{"compound": "film of I4/mmm In (110) on F-43m GaP (100)", "method": "r2SCAN+rVV10", "remark": "this method failed a lab check: work of separation", "work of separation (WoS) [J/m²]": 1.42}
{"compound": "Ca(BF4)2", "space_group": "P4/nnc, No. 126", "method": "DFT-r2SCAN", "calculated energy band gap [eV]": 9.17}
{"compound": "Ge0.09375Si0.90625/Si0.5625Ge0.34375Sn0.09375 interface grown on Si(001)", "method": "HSE06 + spin-orbit coupling", "barrier height for electrons going from the first layer to the second layer [eV]": 0.0723, "barrier height for holes going from the first layer to the second layer [eV]": -0.569, "calculated band gap of the first layer [eV]": 1.05, "calculated band gap of the second layer [eV]": 0.549}
{"compound": "P63/mmc MnTe(11-20) on Fm-3m Cs2TeCl6(111)", "method": "r2SCAN+rVV10", "work of separation (WoS) [J/m²]": 0.205, "shortest nearest-neighbor distance across the interface [Å]": 2.42, "dipole potential step across the interface [eV]": 0.461}